When the band of the scissor of NH2 bonded to Si (one mode per cell) at the reacting site after the step N-H* + SiMe3(NMe2) → N-SiMe3* + HNMe2 on (10-10)-oriented β-Si3N4 with 4.5 NH2 and 4.5 NH surface species per nm² (cell covering 1.3 square nanometres) is calculated with HSE06-D3(BJ) (remark: not checked against measurements; the product may have lower forms), the infrared intensity I⊥ (per cell, field perpendicular to the surface plane) is 8.0 km/mol.
We ran harmonic transition-state theory on RPBE//rev-vdW-DF2 on O2 dissociation (O2* → 2 O*) on Ir(111) with 3.1 preadsorbed acac ligands per nm² (1.61 nm² cell, acac: acetylacetonate) (remark: the layer has a lower arrangement that the search missed; counts from the reactant's rearranged layer; the search may have missed a lower arrangement of the layer; any barrier to entering the layer is left out) and found that its log10 γ (reaction probability per gas-phase collision with the surface, no blocking by the layer, 300 °C) is -2.5.
When GaAlAs2 (P-4m2) with a substitutional Cd concentration of 3.4×10²⁰/cm³ (3.12% of Ga lattice sites) (long-range-ordered alloy, regularly spaced neutral dopants, constrained to the pristine r2SCAN cell, no SO coupling) is calculated with TASK on r2SCAN geometries (remark: not checked against measurements), the E_VBM − EF (pristine host, rigid bands, equal hole concentration) is 0.126 eV and the Fermi-level density of states N(EF) for the same number of holes in rigid host bands is 4.5e+21 per eV per cm³.
When an In atom (bonded to 6 O at 2.12 to 2.59 Å) in amorphous oxide of In and Zn in the atomic ratio 1:2 (undefected host, quenched structure no. 4) is calculated with r²SCAN (remark: such values missed their lab check, which had only other elements; a learned potential made the glass; the sign means little, as η is near 1), the ¹¹⁵In C_Q is -183 MHz and the quadrupole asymmetry parameter η is 0.91.
When the gas-phase dissociation Hf(NMe2)3(OSiH3) → Hf(NMe2)2(OSiH3) + NMe2 is calculated with r2SCAN-D4//ωB97X-D3(BJ) (remark: not checked against measurements), the D_0 is 3.85 eV.
When a C-on-As substitution neighboring a Ga antisite on the As site (CAs–GaAs) in GaAs (q = +1) is calculated with r²SCAN (remark: the ground state's spin is unsure), the Bader charge of one Ga atom 4.3 Å from the defect center is 0.44 e, the ⟨q_Bader⟩ over 2 As atoms at 4.5 Å from the defect centre is -0.63 e, the ⟨q_Bader⟩ over 2 As atoms at 5.1 Å from the defect centre is -0.67 e, the ⟨q_Bader⟩ over 2 As atoms at 5.2 Å from the defect centre is -0.67 e, the ⟨q_Bader⟩ over 2 As atoms at 5.4 Å from the defect centre is -0.63 e and the Bader charge of one As atom 5.9 Å from the defect center is -0.67 e.
We ran HSE on an Al-on-In substitution neighboring a N-on-O substitution (AlIn–NO) in cubic In2O3 (charge 0, spin 1/2, on the In site with 6 O at a mean 2.18 Å, about C1 symmetry, nucleus: In with 5 O at 2.11 to 2.22 Å and 1 N at 2.47 Å, 2.47 Å from the atom with the most spin) (remark: the isotropic part lacks core polarization) and found that its ¹¹⁵In hyperfine A-tensor eigenvalue with the smallest absolute value is -139 MHz, its indium-115 hyperfine tensor eigenvalue with the second-largest absolute value is -191 MHz and its A(¹¹⁵In) principal value (largest in magnitude) is -193 MHz.
We ran HSE06 on r2SCAN geometries on an O atom (bonded to 2 In, 1 Ga and 1 Zn; to 2 In and 1 Ga without the defect; 3.93 Å from the defect) at an O vacancy with two H 2.2 and 4.7 Å away (charge +2; as one H on metal and a hydroxyl; the missing O was bonded to 2 In, 1 Ga and 1 Zn; the metals nearest to the vacant site are Zn at 2.0 Å, Ga at 2.1 Å, In at 2.5 Å, In at 2.9 Å and Ga at 3.2 Å) in amorphous In-Ga-Zn-O (In:Ga:Zn = 1:2:1) (remark: such values missed their lab check; a learned potential made the glass) and found that its ¹⁷O NMR quadrupolar coupling parameter C_Q is 4.03 MHz.
We ran harmonic transition-state theory on rev-vdW-DF2 on Al(CH3)3* dissociation into Al(CH3)2* and CH3* on F-precovered Ru(0001) (11.8 F/nm²) (1.02 nm² of surface per periodic cell) (remark: this method missed its lab check on clean surfaces' barriers; any barrier to entering the layer is left out; no saddle, as the path falls straight to the products; may be too fast, as any rise to the separated fragments isn't counted) and found that its log10 γ (reaction probability per gas-phase collision with the surface, no blocking by the layer, 300 °C) is 0.0.
When an In atom (bonded to 5 O; to 4 O without the defect; 3.84 Å from the defect) at interstitial H (charge -1; as a hydroxyl; nearest metals Zn at 2.5 Å, Zn at 2.5 Å, Zn at 2.7 Å, Ga at 2.8 Å and In at 3.1 Å) in amorphous In-Ga-Zn-O (In:Ga:Zn = 1:1:2) is calculated with r²SCAN (remark: such values missed their lab check, which had only other elements; a learned potential made the glass; it may ionize in a larger cell; metals trap two of the electrons, and in HSE06 such forms are almost never as stable as charge +1; includes a lasting rearrangement of the glass), the ¹¹⁵In C_Q is -384 MHz and the quadrupole asymmetry parameter η is 0.51.
When H_i near Al2O3/As-terminated GaAs(001) (in GaAs, 1.0 Å from interface 2 (lower As-terminated GaAs(001) face/Al2O3), bonded to 1 As for q = +1 and 1 As for q = -1) is calculated with r²SCAN (remark: one site in one model; the same calculation in HSE06 missed its lab check), the spacing of the (q/q−1) and (q+1/q) charge transition levels, U_eff = ε(q/q−1) − ε(q+1/q), at q = 0 is -0.79 eV.
We ran ωB97M-V//ωB97X-D3(BJ) on the reactant complex of the gas-phase abstraction Cu(acac)2 + NH2 → Cu(CH3C(O)CHC(CH2)O)(acac) + NH3 (triplet; acac: acetylacetonate) (remark: not checked against measurements) and found that its enthalpy relative to the separated reactants at 298 K is -16.8 kJ/mol.
We ran r2SCAN on HSE06 geometries on a substitutional Ni atom (NiC) in diamond (C) (charge -2, spin 1, about C3v symmetry, nucleus: C with 3 C at 1.48 Å and 1 Ni at 1.77 Å, 1.77 Å from the atom with the most spin) (remark: in a test radical the isotropic part was over 25% off the all-electron value) and found that its ¹³C Fermi contact term a is -4.93 MHz and its dipolar ¹³C hyperfine coupling constant T (A∥ = a_iso + 2T) is 0.82 MHz.
When the gas-phase ion-pair formation e⁻ + MgCp(OSiMe3) → Mg(OSiMe3)⁺ (rearranged) + Cp⁻ + e⁻ is calculated with r2SCAN-D4//ωB97X-D3(BJ) (remark: not checked against measurements), the thermodynamic energy threshold E_thr at 0 K is 8.75 eV.
We ran r²SCAN on an Au atom inserted into amorphous Al2O3 (charge +2 e, most stable site in each amorphous cell, cell-averaged) (remark: this method missed its lab check; a learned potential made the glass) and found that its nearest-neighbor distance of Au is 2.07 Å.
We ran RPBE//r2SCAN+rVV10 on the etch step (*Ge)(*Si)(*SiH)GeH + H(g) → (*Si)(*SiH)GeH2 + *Ge• (H• breaking the Ge-Ge back bond) on Si0.5Ge0.5(100)(2×1) with two H per dimer (one on each atom) (at a site with one Ge that starts bonded to H at 1.54, Si at 2.40, Si at 2.46 and Ge at 2.44 Å, whose 2.44 Å bond breaks, 1.22 nm² cell) (remark: not checked against measurements; one random arrangement of the alloy) and found that its ΔE_rxn from isolated reactants to product is -0.88 eV.
When the removal of one surface atom as CF4(g) on 4H-SiC(11-20) with 11.2 F per nm² adsorbed onto the initially bare surface (simulation cell with a 1.07 nm² cross-section parallel to the surface) is calculated with HSE06//r2SCAN+rVV10 (remark: not checked against measurements; a rebuilt layer, which a real surface needn't reach; an upper bound), the minimum removal energy over the sites sampled, any ligands coming from the surface is 8.66 eV.
We ran r²SCAN on Zr substituting for Ni at the Σ5 (310)[001] symmetric tilt grain boundary in CsCl-type NiAl (112-site bicrystal (narrowest width 5.7 Å, GBs 13 Å apart) with one Zr per 0.52 nm² of GB, stretched normal to the GB plane at 0 K with the lateral cell vectors frozen, strain defined with respect to the clean GB cell's length) and found that its d_Ni–Ni, most-stretched bond, at σ_max is 3.19 Å, its radius of the largest void, to the nearest nucleus, at the highest stress is 2.3 Å and its greatest lateral slip between neighboring atoms at the critical strain (peak stress) is 0.4 Å.
We ran RPBE//r2SCAN+rVV10 on the reaction S-H* + SiH3(NiPr2) → S-SiH3* + HNiPr2 (first ligand exchange) on zinc-blende ZnS(110) with 2/3 ML molecular H2S and 1/3 ML dissociated H2S (SH + H), ML counted per top Zn (cell cross-section 1.22 nm² parallel to the surface) (remark: r2SCAN+rVV10 missed its lab check on barriers; a barrierless path may exist; a lower path may exist; the path ends above the lowest product, and the step's own rise may be far lower; the reference surface relaxed to a lower form) and found that its overall reaction barrier, maximum energy rise from any state to a subsequent state, including product desorption is 0.89 eV.
When the reaction O-H* + SiH3(NiPr2) → O-SiH2(NiPr2)* + H2 (first ligand exchange) on a-SiO2 (4.1 OH/nm²) (calculated in a cell of 1.45 square nanometers) is calculated with HSE06-D3(BJ)//r2SCAN+rVV10 with a CCSD(T) cluster correction (remark: not checked against measurements; one patch of a glass that a learned potential made), the initial-state adsorption energy ΔE_ads (negative if energetically favourable) is -1.18 eV.
When a perovskite (CaTiO3)_8 cell with In occupying 1 and Nb occupying 1 of the Ti positions (minimum-energy configuration among those sampled, fully optimized, P1 symmetry, a ≤ b ≤ c in pseudocubic notation, monodomain, clamped-cell response at 0 K) is calculated with r2SCAN+rVV10 with PBEsol's Born charges and ε∞ (remark: this method missed its lab check; the cell is polar, so this may be a frozen ferroelectric's response; r2SCAN+rVV10 overestimates undoped CaTiO3's permittivity), the directionally averaged static relative permittivity εr is 151, the zero-frequency relative permittivity along a is 208, the total (electronic + ionic) dielectric constant along b is 151 and the static dielectric constant along c is 94.9.
When the etch step (*Ge)2(*GeH)Ge(SH) + H2O(g) → (*Ge)2Ge(OH)(SH) + *GeH2 (H2O breaking the Ge-Ge dimer bond) on SH,H-co-terminated Ge(100)-(2×1), one SH and one H per dimer, with same-side placement of every SH in the row (site Ge starting with bonds to S at 2.26 Å and to Ge at 2.45, 2.46, 2.50 Å, 1.28 nm² cell) is calculated with r2SCAN+rVV10, the product-state length of the new Ge-O bond is 1.81 Å and the product-state length of the new Ge-H bond is 1.53 Å.
When a Sb-on-N substitution (SbN) in AlN (charge +1, spin 1/2, about C3v symmetry, nucleus: Al with 4 N at 1.87 to 2.12 Å, 1 Sb at 2.55 Å and 3 Al at 2.61 Å, 2.55 Å from the atom with the most spin) is calculated with DD-PBE0 on HSE06 geometries (remark: the isotropic part lacks core polarization), the isotropic ²⁷Al HFCC is -27.1 MHz and the ²⁷Al anisotropic hyperfine constant b (A∥ = a + 2b) is 8.71 MHz.
When a Mg-on-Zr substitution neighboring a N-on-O substitution (MgZr–NO) in baddeleyite (ZrO2) (charge 0, at a 3-fold site of O, C1 symmetry, atom: the defect's N, with 1 O, 2 Zr and 1 Mg as neighbours) is calculated with r²SCAN, the highest single-atom vibrational wavenumber with all other atoms frozen is 799 cm^-1, the single-atom vibrational frequency along the axis of intermediate stiffness with all other atoms frozen is 542 cm^-1 and the ν̃_E (softest axis, all other atoms fixed) is 377 cm^-1.